Simulation summary

| Crystal | Space group | System | Method | Remark | Result |
|---|---|---|---|---|---|
| GeBi2Sb2S7 | #164 | - | rev-vdW-DF2 | - | calculated E_g (direct) 0.424 eV |
| CsAu3NI | #156 | - | DFT-PBEsol | - | cell parameter a 5.674 angstrom; c-axis length 6.724 angstrom; crystal density 7.658 g/cm³; average nearest-neighbor distance 2.407 angstrom |
| Ba4Bi3 | #220 | biaxially strained by +1.5% in the (111) plane | DFT-PBEsol | doubtful | average DOS within approximately ±0.4 eV of the Fermi level 0.619 states/eV per atom |
| NaAg2Br2I | #156 | - | DFT-PBEsol | - | calculated bandgap energy 1.2 eV |
| β-tin-type InSb | #119 | biaxially strained by -0.5% in the (001) plane | DFT-r2SCAN | - | average DOS within approximately ±0.2 eV of the Fermi level 0.381 states/eV per atom; average Fermi velocity 12.56 10⁵ m/s; energy difference ΔE with respect to the unstrained lattice 0.377 meV per atom; direction-averaged in-plane stress σ_ip (positive for tension) -0.533 GPa |
| ScNbMnCo | P4mm | - | DFT-PBEsol | doubtful | average DOS within approximately ±0.2 eV of the Fermi level 0.446 states/eV per atom |
| CoIr | #129 | P4/nmm chemical order, 50% hetero-pairs | PET-OMat-S (machine-learned potential) | - | E_f 0.0 eV per atom |
| Al5InN6 | P31m | - | DFT-r2SCAN | without LO-TO splitting | highest optical phonon frequency at Γ 775 cm-1 |
| Ca4CSeI2 | #12 | - | MACE-MPA-0 (machine-learned potential) | - | compression modulus 35 GPa |
| KNbO3 | #221 | - | SevenNet-0 (machine-learned potential) | - | relative energy vs. the R3m polymorph 10.73 meV per atom |
| V8CN | #123 | - | DFT-PBE | - | cell parameter a 3.953 angstrom; c-axis length 7.884 angstrom; crystal density 5.844 g/cm³; average nearest-neighbor distance 2.132 angstrom; d_min(C–first shell) 1.976 angstrom; maximum first-shell C–neighbour separation r_max 1.988 angstrom |
| In2PN | P-4m2 | - | PBE0 | - | calculated bandgap energy 0.6 eV |
| Cd6Se5Te | Cm | +0.75% biaxial strain in the (010) plane | Stillinger-Weber (force field) | - | energy difference ΔE with respect to the unstrained lattice 1.004 meV per atom; direction-averaged in-plane stress σ_ip (positive for tension) 0.745 GPa |
| KSbCrO3 | #44 | - | DFT-PBEsol | - | volume 15 Å³ per atom |
| CoPdNi | #156 | biaxially strained by -1.5% in the (11-20) plane | DFT-PBEsol | - | average DOS within approximately ±0.2 eV of the Fermi level 1.181 states/eV per atom; average Fermi velocity 3.068 10⁵ m/s; spin polarization P close to the Fermi level -71.77 %; largest local spin magnetic moment μ_spin 1.790 Bohr magnetons; energy difference ΔE with respect to the unstrained lattice 6.844 meV per atom; direction-averaged in-plane stress σ_ip (positive for tension) -6.032 GPa |
| hcp Re | #194 | P = 5 GPa | DFT-PBE | - | average DOS within approximately ±0.2 eV of the Fermi level 0.838 states/eV per atom; average Fermi velocity 5.606 10⁵ m/s |
| BaZrTe3 | #194 | - | DFT-PBE | without LO-TO splitting | highest optical phonon frequency at Γ 227 cm-1 |
| 1T-Li2MnO2 | - | - | DFT-PBEsol | - | E_f -1.6 eV per atom |
| ordered Cd0.5Zn0.5O | #156 | +1.5% (0001) biaxial strain, out-of-plane dimension fixed | MACE-MPA-0 (machine-learned potential) | without LO-TO splitting | highest optical phonon frequency at Γ 490 cm-1 |
| ordered MgS0.5Te0.5 | #156 | biaxially strained by +2.4% in the (11-20) plane | GW (G0W0@PBE) | - | calculated E_g (direct) 2.371 eV |
| ScGe2SbSe5 | P3m1 | - | rev-vdW-DF2 | - | E_f -0.7 eV per atom |
| ordered InAs0.5P0.5 | #115 | - | mBJ+SOC | - | calculated bandgap energy 0.7 eV |
| InS | - | 2D slab | DFT-PBEsol | - | hole conductivity effective mass (directional harmonic mean) 0.554 mₑ |
| ordered Ge0.75Si0.25O2 | #65 | biaxially strained by +1.5% in the (100) plane | DFT-PBE | - | maximum first-shell O–neighbour separation r_max 1.986 angstrom; strain component in the direction normal to (100) -0.478 % |